Calculations on Zr6RuIn2 (space group P-62m) with DFT-PBEsol yield a bulk modulus of 110 GPa.